At the r2SCANh level, B1 ZnO shows a theoretical widest gap near the Fermi level of 2.557 eV and a theoretical gap between filled and empty levels of 2.557 eV. Experiment gives ZnO (phase not stated) a band gap of 3.37 eV (direct, bulk, approximate).